Simulation summary

compound	space group	method	remark	result
Be4TeS3	Pm	mBJ	-	harmonic mean of the directional hole effective masses 0.403 m₀
tetragonal Li2LaAlO4 (lithium lanthanum aluminum oxide)	I-42m, No. 121	optB88-vdW	-	harmonic mean of the directional hole effective masses 2.563 m₀; GH 53.49 GPa; VRH Young's modulus 139.0 GPa; single-crystal elastic constant C11 234.7 GPa; single-crystal elastic constant C12 72.27 GPa
orthorhombic Al2AsSbO8	Cmmm, No. 65	LDA	-	harmonic mean of the directional hole effective masses 1.263 m₀; GH 141.4 GPa; VRH Young's modulus 353.0 GPa; ν_VRH 0.248; longitudinal wave speed cL in a polycrystal 8.693 km/s
orthorhombic Sr2Mg3O5 (strontium magnesium oxide)	Immm, No. 71	HISS	doubtful	harmonic mean of the directional hole effective masses 0.905 m₀
orthorhombic ordered Mg0.25Zn0.75Se	Amm2, No. 38	LDA	-	harmonic mean of the directional hole effective masses 0.364 m₀; MgSe–ZnSe mixing energy (P42/mnm endmembers as reference) 17.58 meV atom⁻¹
Cu2Al2SeSTe2	C2	SCAN	-	harmonic mean of the directional hole effective masses 0.370 m₀
tetragonal MgPbP2 (magnesium lead phosphide)	I-42d, No. 122	r2SCAN	-	harmonic mean of the directional hole effective masses 0.214 m₀; GH 25.27 GPa; VRH Young's modulus 65.71 GPa; single-crystal elastic constant C11 74.82 GPa; single-crystal elastic constant C12 44.39 GPa
monoclinic Ca2SrWO6 (calcium strontium tungsten oxide)	C2/m, No. 12	PBEsol	doubtful	harmonic mean of the directional hole effective masses 2.765 m₀